First-principles data

Within WC, Mg4N6PTa in Cm is found to have a computed E_g of 2.59 eV.
Within PET-OMAD-S (machine-learned potential), Mg2Si2Y in P4/mmm (+1.6% biaxial strain parallel to (001)) (remark: without LO-TO splitting) is found to have an ω_max(Γ) of 476 cm^-1.
Within PBEsol, AlAu6Mg in Fm-3m is found to have an electronic density of states near the Fermi level (within about 0.2 eV) of 0.304 states/eV per atom.
Mo2N in R-3m (P = 4 GPa) was studied in MACE-MPA-0 (machine-learned potential) (remark: without LO-TO splitting), where its ω_max(Γ) equals 511 cm^-1.
Al4P2AsSb in Amm2 (-0.75% biaxial strain in the (001) plane) was studied in PBEsol (remark: without LO-TO splitting), where its ω_max(Γ) equals 417 cm^-1.
Within r²SCAN, CHf3N2 in I4/mmm is found to have a formation enthalpy of -1.70 eV per atom.
Within PBEsol, MgCd2STe2 in I-4m2 is found to have a C13 of 39.15 GPa, a C33 of 54.90 GPa, a C44 of 17.38 GPa, a Hill-averaged Poisson ratio of 0.363, a longitudinal sound velocity v_l (polycrystalline) of 3.600 km/s and a polycrystalline transverse sound velocity of 1.667 km/s.
Within PET-OMAD-S (machine-learned potential), Al6AsP2Sb3 in P3m1 is found to have a formation enthalpy of -0.26 eV per atom.
NbSi2Ti in Immm was studied in MACE-MPA-0 (machine-learned potential), where its formation enthalpy equals -0.45 eV per atom.
TiSnS2Te2 in P3m1 was studied in rVV10 (remark: without LO-TO splitting), where its ω_max(Γ) equals 302 cm^-1.
Ga4PN2Sb in Pm was studied in SevenNet-0 (machine-learned potential) (remark: doubtful: it relaxed to a cell whose proportions differ from the given one's by over 8%), where its Voigt–Reuss–Hill shear modulus equals 12.11 GPa, its E_Hill equals 33.76 GPa, its Hill-averaged Poisson ratio equals 0.393, its longitudinal sound velocity v_l (polycrystalline) equals 3.572 km/s, its polycrystalline transverse sound velocity equals 1.498 km/s and its θ_D from the mean sound velocity equals 193.7 K.
Ba2CuNi in R3m (lattice fixed to that of Ba2PtCu) was studied in LDA, where its electronic density of states near the Fermi level (within about 0.2 eV) equals 0.951 states/eV per atom and its average band velocity magnitude at E_F equals 2.910 10⁵ m/s.
Within HSE06, CoIr5 in P4/mmm is found to have a lowest q = 0 optical phonon frequency ν_opt (minus sign if imaginary) of 77.05 cm^-1.
Within r2SCAN+SOC, LaPt2Cd2 in I4/mmm (on the lattice of LaPt2Sn2) is found to have a computed E_g of 0.00 eV.
Within PBEsol, Nb2PdPt3Ti6 in I4mm is found to have a cell volume per atom of 15.7 Å3/atom.
CN5Ta5Ti in P3m1 was studied in HSE06, where its electronic density of states near the Fermi level (within about 0.4 eV) equals 0.327 states/eV per atom.
Within rVV10, Al2Li2S3Se in C2 is found to have a formation enthalpy of -1.35 eV per atom.
Within B1WC, Be3S5SeZn3 in P3m1 (+2% biaxial strain parallel to (0001), zero out-of-plane strain) is found to have a computed minimum direct energy gap of 3.267 eV.
Within r²SCAN, B2Nb3 in P4/mbm is found to have a cell volume per atom of 12.7 Å3/atom.
TlTeS in P1 (+0.75% biaxial strain in the (001) plane) was studied in r²SCAN, where its cell volume per atom equals 32.2 Å3/atom.
MgPSb3Si2Zn in P1 was studied in HSE06, where its average bond length from Sb to its 4 closest atoms equals 2.654 Å.
Al2GaInP3Sb in Cm was studied in PBEsol (remark: doubtful), where its static dielectric constant κ equals 13.2.
Within PBEsol, Ba3Sr3As2PBr3 in Cm is found to have a cell volume per atom of 34.1 Å3/atom.
Within BLYP, Ta3V in P4/mmm is found to have a cell volume per atom of 17.7 Å3/atom.